DFT results

Calculations on CaMn3Ga4O12 in Im-3 with r²SCAN+U yield a highest NQR line (O) of 1.03 MHz.
With r²SCAN+U, we obtain for LaCu3Cr4O12 in Im-3 a highest NQR line (O) of 1.54 MHz.